Calculated properties

- Zr(NEtMe)4 adsorbed on bare rutile TiO2(110), coverage 0.65 per nm², intact: r2SCAN+rVV10 (remark: partly dissociated, with a bond stretched by over 18%; at best metastable, as a reacted form is lower in r2SCAN+rVV10; a bond of the surface opens) shortest bond from adsorbate Zr to surface O 2.28 Å, shortest bond from adsorbate N to surface Ti 2.08 Å, largest change in Zr-N bond length on adsorption 0.478 Å, largest change in C-N bond length on adsorption 0.045 Å, largest change in C-H bond length on adsorption -0.012 Å